optB86b-vdW on r2SCAN geometries predicts that Ge(i) diffusion in hexagonal NbN [P-6m2] (remark: not checked against measurements) has a migration barrier within the (001) plane of 2.41 eV, an upper bound on the 3D migration barrier of 3.72 eV, a formation energy of the highest transition state for Ge migration, referenced to bulk Ge of 11.80 eV, a relative energy of the true interstitial configuration, referenced to the most stable configuration with the atom on a host site of 1.74 eV and an Em for the direct interstitial mechanism, solute never residing on a host site of 1.81 eV.

r2SCAN predicts that Ti migration by the vacancy mechanism in HfB2 [P6/mmm] (on Hf's site, paired with a vacancy of Hf) (remark: not checked against measurements; activation energies built on it missed their lab check) has a migration barrier within the (001) plane of 6.30 eV, an upper bound on the 3D migration barrier of 8.93 eV and a maximum saddle-point energy of the dopant-moving jumps, with the lowest dopant–vacancy pair as zero of 5.67 eV.